{"formula": "C54 RuAl2", "case": "Sb on the Al site, on 1 of 16 sublattice sites", "xc": "DFT-PBEsol", "remark": "doubtful", "net spin moment of the cell [μB]": 0.128, "largest spin moment on one atom [μB]": 0.022}
{"formula": "K2AuAgO4", "sg": "Amm2, orthorhombic", "case": "neutral missing Au atom, 32 atoms per supercell", "xc": "MVS", "net spin moment of the cell [μB]": 2.993, "largest spin moment on one atom [μB]": 0.776}
{"formula": "CaCu2SiS4", "sg": "I-42m, tetragonal", "case": "Pd on the Cu site, on 1 of 8 sublattice sites", "xc": "DFT (LDA)", "net spin moment of the cell [μB]": 0.999, "largest spin moment on one atom [μB]": 0.387}
{"formula": "chalcopyrite CdGeP2", "sg": "I-42d", "case": "Hf substituting for Cd, 1 in 16", "xc": "AM05", "remark": "doubtful: the moment doesn't fit the electron count, so bands are partly filled on this k-mesh", "net spin moment of the cell [μB]": 1.757, "largest spin moment on one atom [μB]": 0.597}
{"formula": "KAlC2O6", "sg": "R-3, rhombohedral", "case": "N on the O site, N doping level: 4.17%", "xc": "r²SCAN+D4", "net spin moment of the cell [μB]": 1, "largest spin moment on one atom [μB]": 0.459}
{"formula": "NiHgF6", "sg": "R-3, rhombohedral", "case": "neutral Li interstitial defect, 32 atoms per supercell", "xc": "vdW-DF", "net spin moment of the cell [μB]": 1, "largest spin moment on one atom [μB]": 0.271}
{"formula": "alpha-K3NiO2", "case": "neutral missing K atom (4-fold site), 24 atoms per supercell", "xc": "DFT-PBEsol", "net spin moment of the cell [μB]": 5, "largest spin moment on one atom [μB]": 0.894}
{"formula": "Ba2OsH6", "sg": "Fm-3m, cubic", "case": "neutral missing Os atom, 36 atoms per supercell", "xc": "SCAN", "net spin moment of the cell [μB]": 2, "largest spin moment on one atom [μB]": 0.553}
{"formula": "Cs2CaSe2", "sg": "C2/c, monoclinic", "case": "P on the Se site, on 1 of 12 sublattice sites", "xc": "DFT-PBEsol", "net spin moment of the cell [μB]": 1}
{"formula": "2H-ScCuO2", "case": "Pt on the Cu site, on 1 of 8 sublattice sites", "xc": "DFT-PBEsol", "remark": "doubtful: the moment doesn't fit the electron count, so bands are partly filled on this k-mesh", "net spin moment of the cell [μB]": 0.875, "largest spin moment on one atom [μB]": 0.219}
{"formula": "Cd5OS4", "sg": "I-4m2, tetragonal", "case": "P on the S site (site 2 of 2), on 1 of 12 sublattice sites", "xc": "SOGGA", "net spin moment of the cell [μB]": 1, "largest spin moment on one atom [μB]": 0.236}
{"formula": "BaZrO3", "sg": "I4/mcm", "case": "V substituting for Zr, 1 in 8", "xc": "DFT (r2SCAN)", "net spin moment of the cell [μB]": 1, "largest spin moment on one atom [μB]": 0.844}
{"formula": "Ba2LaRuO6", "sg": "R-3", "case": "Ta substituting for Ba, 1 in 6", "xc": "mTASK", "net spin moment of the cell [μB]": 6, "largest spin moment on one atom [μB]": 1.760}
{"formula": "Cu2O (red copper oxide)", "sg": "Pn-3m, cubic", "case": "As on the Cu site, on 1 of 16 sublattice sites", "xc": "PBEsol+SOC", "remark": "doubtful: the moment doesn't fit the electron count, so bands are partly filled on this k-mesh", "net spin moment of the cell [μB]": 0.986, "largest spin moment on one atom [μB]": 0.185, "largest orbital moment on one atom, in size [μB]": 0.006}
{"formula": "VPt3SSe7", "sg": "Pm, monoclinic", "case": "neutral missing Se atom (site 6 of 7), 24 atoms per supercell", "xc": "HSE06+D3(BJ)", "net spin moment of the cell [μB]": 3.007, "largest spin moment on one atom [μB]": 1.625}
{"formula": "LiBaOH", "sg": "P4/nmm, tetragonal", "case": "neutral missing O atom, 32 atoms per supercell", "xc": "DFT-PBEsol", "remark": "doubtful", "net spin moment of the cell [μB]": 0.148, "largest spin moment on one atom [μB]": 0.007}
{"formula": "Rb6AlSb3", "sg": "P21/m, monoclinic", "case": "neutral missing Sb atom (8-fold site), 40 atoms per supercell", "xc": "r²SCAN+D4", "net spin moment of the cell [μB]": 1, "largest spin moment on one atom [μB]": 0.182}
{"formula": "Cs2KMoF6", "sg": "Fm-3m, cubic", "case": "Ba on the Cs site, on 1 of 6 sublattice sites", "xc": "DFT-PBEsol", "net spin moment of the cell [μB]": 8, "largest spin moment on one atom [μB]": 1.874}
{"formula": "NiB4O7", "sg": "Cmcm, orthorhombic", "case": "Ge on the B site (site 2 of 2), Ge doping level: 12.5%", "xc": "PBE0-1/3", "net spin moment of the cell [μB]": 3, "largest spin moment on one atom [μB]": 1.802}
{"formula": "corundum-type diindium trioxide", "sg": "R-3c, rhombohedral", "case": "As on the O site, on 1 of 24 sublattice sites", "xc": "v2-sregTM", "net spin moment of the cell [μB]": 1.05, "largest spin moment on one atom [μB]": 0.316}
{"formula": "CuHgF5", "sg": "P-1, triclinic", "case": "Al on the Hg site, on 1 of 4 sublattice sites", "xc": "DFT (LDA)", "remark": "doubtful: the run may have ended in a false, metastable or unconverged electronic or spin state", "net spin moment of the cell [μB]": 0.000, "largest spin moment on one atom [μB]": 0.000}
{"formula": "Y6IrO12", "sg": "R-3, rhombohedral", "case": "Hf on the Y site, on 1 of 12 sublattice sites", "xc": "DFT (r2SCAN)", "net spin moment of the cell [μB]": 5, "largest spin moment on one atom [μB]": 1.548}
{"formula": "ZrVSi2O7", "sg": "C2", "case": "neutral Zr interstitial, 33-atom cell", "xc": "DFT-PBEsol", "net spin moment of the cell [μB]": 7, "largest spin moment on one atom [μB]": 2.442}
{"formula": "SrCaZnPAs", "sg": "Cmc21", "case": "neutral Zn-on-P antisite, 30-atom cell", "xc": "BEEF-vdW", "net spin moment of the cell [μB]": 1}